Computed values

Formula & Case & Method & Remark & Equivalent sphere diameter below which it is more stable than the monoclinic (P21/c) phase (at that phase's density) [nm] \\
\hline
a Wulff-shaped particle of tetragonal (P42/nmc) ZrO2 & with water at a chemical potential of -1.5 eV from a free molecule's energy at 0 K, from bulk and surface energies alone & r2SCAN on r2SCAN+rVV10 geometries & the same calculation in r2SCAN+rVV10 missed its lab check; rough under about 2 nm & 0.55 \\
Wulff-shaped particle of tetragonal (P42/nmc) HfO2 & with water at a chemical potential of -1.5 eV from a free molecule's energy at 0 K, from bulk and surface energies alone & one-shot HSE06 on r2SCAN+rVV10 orbitals and geometries & the same calculation in r2SCAN+rVV10 missed its lab check; rough under about 2 nm & 0.92 \\